formula	space group	system	method	remark	substitution energy [eV]
BaTeS3	Pnma, #62	Sr_Ba, 1 in 8	HSE06	-	0.5
Mg3Pt4Zn	C2/m	In substituting for Mg (next to 8 Pt and 4 Zn), 1 in 12	r2SCAN+rVV10+SOC	doubtful: it includes the strain energy of another functional's geometry	0.7
CsRbSn2O3	R-3m, #166	N_O, 1 in 12	MACE-MPA-0 (machine-learned potential)	-	4.3
WV2O6	P42/mnm	Se substituting for V, 1 in 8	vdW-DF-cx	doubtful: it includes the strain energy of another functional's geometry	7.6
Ti2ZnN MAX phase	-	H_N, 1 in 8	MS-PBEl	doubtful: it includes the strain energy of another functional's geometry	3.9
CsLi2H6N3	Cmcm	P substituting for N (5-fold site), 1 in 12	PBEsol	-	1.0
WMo2Al	P42/mmc	Ta substituting for W, 1 in 8	PBEsol	-	-0.2
Y4Zn3In	R-3m, #166	Hg_In, 1 in 4	PET-OMAD-S (machine-learned potential)	-	0.0
MnNi2Al4	R-3m, #166	Ag_Ni, 1 in 8	r²SCAN	doubtful: it includes the strain energy of another functional's geometry	1.8
Hf4SeS	P-6m2, #187	Mo_Hf (3-fold site), 1 in 16	SevenNet-l3i5 (machine-learned potential)	-	1.7
Mg3Cu8In	Cm, #8	Mn_Cu (site 1 of 4), 1 in 24	r²SCAN	-	0.2
Ag2Ga2SSe3	C2, #5	Al_Ga, 1 in 8	HSE06	doubtful: it includes the strain energy of another functional's geometry	-0.8
CaAgTaS4	Cmcm, #63	La_Ca, 1 in 4	PBEsol	-	0.3
FeCo3Ni	R3m, #160	Ru_Fe, 1 in 7	PBEsol	-	0.4
TiPdGe	P-62m, #189	Cd_Ge (next to 6 Pd and 3 Ti), 1 in 9	MS2	doubtful: it includes the strain energy of another functional's geometry	2.1
rock-salt InAs	Fm-3m	N substituting for As, 1 in 16	HSE06	doubtful: it includes the strain energy of another functional's geometry	1.5
Au7Ag2	P-31m, #162	Zn_Au (next to 6 Ag and 6 Au), 1 in 21	r2SCAN+SOC	doubtful: it includes the strain energy of another functional's geometry	-0.1
Nb2GaC MAX phase	P63/mmc	Si substituting for C, 1 in 8	r2SCAN+D3(BJ)	-	3.4
AcCN2F	P21/m	Ge substituting for C, 1 in 6	PBEsol	-	3.1
LaGaAl	P63/mmc	Pb substituting for Ga, 1 in 8	HSE06	-	0.3
La2W2O9	P-1	Eu substituting for La (site 1 of 2), 1 in 4	PBEsol	-	2.1
InGa3N2As2	R3m, #160	Si_N (next to 3 Ga and 1 In), 1 in 8	PET-MAD-S 1.6 (machine-learned potential)	-	0.5
Ca5ZnO6	C2/m, #12	Ga_Zn, 1 in 4	r2SCAN+D3(BJ)	-	1.3
HfPtGe	Pnma, #62	Sn_Ge, 1 in 8	HSE06	doubtful: it includes the strain energy of another functional's geometry	1.1
W2Ru3Ir3	P-6m2	Hf substituting for W (site 1 of 2), 1 in 6	MACE-MPA-0 (machine-learned potential)	-	-0.7
MgCu2Zn4	I4/mmm, #139	In_Mg, 1 in 4	r²SCAN	-	0.8
AuInBi	C2/m, #12	Sn_Bi, 1 in 8	r2SCAN-L	doubtful: it includes the strain energy of another functional's geometry	0.1
skippenite (Bi2Se2Te)	R-3m, #166	Cl_Te, 1 in 7	rVV10	doubtful	-1.0
Pt3ZrTeSe7	P3m1, #156	P_Se (site 7 of 7), 1 in 21	PET-MAD-S 1.6 (machine-learned potential)	doubtful: it includes the strain energy of another functional's geometry	0.5
K2ScRuO6	Fm-3m, #225	Lu_Sc, 1 in 4	PET-OMAD-S (machine-learned potential)	-	2.4
2H-YCuO2	-	Li_Cu, 1 in 8	r2SCAN+D3(BJ)	doubtful: it includes the strain energy of another functional's geometry	-2.1
Sn4AsTe7	P-3m1	S substituting for Te (site 4 of 4), 1 in 21	HSE06	doubtful: it includes the strain energy of another functional's geometry	0.3